DFT results

Compound; Symmetry; Functional; Average DOS within approximately ±0.2 eV of the Fermi level [states/eV per atom]; Mean Fermi speed [10⁵ m/s]
1T-PtSe2; P-3m1; PBE+D3(BJ); 0.246; 4.807